Simulation summary

zinc silicon arsenide (ZnSiAs2) [No. 112], start: r²SCAN, carriers: holes; G0W0@r2SCAN, with spin-orbit coupling where it matters, averaged at 300 K, over all directions; G₀W₀ mean hole effective mass mh*: 0.35 m_e